Simulation summary

IrIn2 (space group Fm-3m), (110) surface, 4.5 Å film by HSE06 (remark: doubtful: it includes the strain energy of another functional's geometry) => surface energy σ 1.09 J/m^2
hexagonal AlNbNi2 (space group No. 194), Zn-on-Al substitution, 1 in 8 by r²SCAN+SOC (remark: doubtful: the average over energy may be far from the value at the Fermi level itself, and can even change the other way) => electronic density of states near the Fermi level (within about 0.4 eV) 0.522 states/eV per atom
rhombohedral BiPSc2 (space group No. 166), (11-20) face, 9.5 Å film by BEEF-vdW => work function 4.38 eV
monoclinic HgIn4Te3 (space group No. 13) by MS-PBEl => electronic density of states near the Fermi level (within about 0.4 eV) 0.373 states/eV per atom
rhombohedral MgRh4Zr3 (space group No. 166) by HSE06 (remark: doubtful: it includes the strain energy of another functional's geometry) => enthalpy of formation -0.97 eV atom⁻¹
monoclinic Co2Ni8Pt (space group No. 12) by PET-OMat-S (machine-learned potential) => mean atomic volume 11.3 A^3/atom
monoclinic BrCl2IMn2 (space group No. 8), neutral native Mn interstitial, 24-atom cell, from the pure elements by r2SCAN (remark: doubtful: it includes the strain energy of another functional's geometry) => defect formation energy 2.81 eV
NbRu2Al (space group Fm-3m), Zr substituting for Nb, 1 in 8 by HSE06 => electronic density of states near the Fermi level (within about 0.4 eV) 0.175 states/eV per atom
hexagonal Pt3W (space group No. 194), (10-10) face, 9.5 Å film by HSE06 => work function 5.39 eV
SrAuCuSi2 (space group I-4m2), Ni substituting for Cu, 1 in 5 by rMS-RPBEl => electronic density of states near the Fermi level (within about 0.4 eV) 0.365 states/eV per atom
monoclinic Pb5S5SeSn (space group No. 6), neutral S vacancy (site 3 of 5), 24-atom cell by HSE06 => calculated widest gap in the density of states around EF 0.411 eV, calculated energy gap between occupied and unoccupied states 0.266 eV
CoNiAg14 (space group Cmmm) by r2SCAN (remark: doubtful: it includes the strain energy of another functional's geometry) => enthalpy of formation 0.13 eV atom⁻¹
tetragonal FeMoRh14 (space group No. 123), neutral Fe-on-Rh antisite defect (site 4 of 5), 32-atom cell by optPBE-vdW (remark: doubtful) => total spin magnetic moment of the cell 8.117 μB
Bi2Te3-type In2Te3 (space group R-3m), Ca substituting for In, 1 in 14 by rVV10 => electronic density of states near the Fermi level (within about 0.4 eV) 0.440 states/eV per atom
tetragonal Al4CuMo (space group No. 123), Fe-on-Cu substitution, 1 in 4 by WC => electronic density of states near the Fermi level (within about 0.4 eV) 0.613 states/eV per atom, spin polarization near the Fermi level -13.01 %, total spin magnetic moment of the cell 1.753 μB, largest on-site spin moment 1.418 μB
orthorhombic Ge2Sn3 (space group No. 74) by r2SCAN => isotropic aggregate VS 2.331 km/s, Debye temperature from elastic constants 247.6 K
Nb5Fe (space group Cmmm) by MACE-MPA-0 (machine-learned potential) => mean atomic volume 17.0 A^3/atom
monoclinic Cu3Ge2Sr (space group No. 12), (110) face, 3.9 Å film by PBEsol => surface energy σ 1.16 J/m^2
IrO6Ru2, slab cut parallel to the (0001) plane, about 8 Å thick ({111} on the underlying cubic axes), with S for the outermost O by HSE06 => calculated band gap Eg 0.00 eV
tetragonal AuCu9Pd2 (space group No. 123) by HSE06 => electronic density of states near the Fermi level (within about 0.4 eV) 0.203 states/eV per atom
orthorhombic AlAs3In2 (space group No. 36), (110) face, 12.4 Å film by N12-SX => electron affinity 3.55 eV
tetragonal GaInMgTe4 (space group No. 82), neutral In-on-Ga antisite defect, 35-atom cell, from the pure elements by LDA (remark: doubtful: it includes the strain energy of another functional's geometry) => defect formation energy -0.10 eV
orthorhombic B2CoMn2 (space group No. 65), Ni-on-Mn substitution, 12.5% Ni by HSE06 => electronic density of states near the Fermi level (within about 0.4 eV) 0.248 states/eV per atom, spin polarization near the Fermi level 17.96 %, total spin magnetic moment of the cell 27.18 μB, largest on-site spin moment 3.054 μB
rhombohedral Ag4AlMg3 (space group No. 166), neutral Ag vacancy (14-fold site), 32-atom cell by HSE06 => electronic density of states near the Fermi level (within about 0.4 eV) 0.250 states/eV per atom
cubic N4OSr8 (space group No. 216) by vdW-DF-cx => B0 47 GPa
orthorhombic GaGeLaZn2 (space group No. 67), Ni-on-Ge substitution, 1 in 6 by HSE06 => electronic density of states near the Fermi level (within about 0.4 eV) 0.235 states/eV per atom
hexagonal Mo3NiRu2 (space group No. 187), (11-20) face, 8.2 Å film by r²SCAN+rVV10 => work function 4.20 eV
monoclinic Ag2Mg3Sr2 (space group No. 12), Al-on-Mg substitution (next to 4 Ag and 2 Mg), 1 in 12 by PBEsol => electronic density of states near the Fermi level (within about 0.4 eV) 0.552 states/eV per atom
tetragonal Al3Ru2 (space group No. 139), Li-on-Al substitution (next to 6 Al and 8 Ru), 1 in 15 by r2SCAN => electronic density of states near the Fermi level (within about 0.4 eV) 0.412 states/eV per atom
BeCu2GeTe4 (space group I-4), neutral F interstitial, 40-atom cell by HSE06 => calculated widest gap in the density of states around EF 0.640 eV, calculated energy gap between occupied and unoccupied states 0.000 eV
orthorhombic Al5CaNiPd (space group No. 44) by r2SCAN => lattice parameter a 3.960 angstrom, lattice parameter b 7.254 angstrom, lattice parameter c 9.697 angstrom, density 4.054 g/cm3, mean NN distance 2.496 angstrom, minimum nearest-neighbour distance 2.277 angstrom
K6Fe2O5 (space group Cm), H substituting for O (site 2 of 3), 1 in 10 by HSE06 => calculated widest gap in the density of states around EF 1.421 eV, calculated energy gap between occupied and unoccupied states 1.421 eV, total spin magnetic moment of the cell 1 μB, largest on-site spin moment 3.444 μB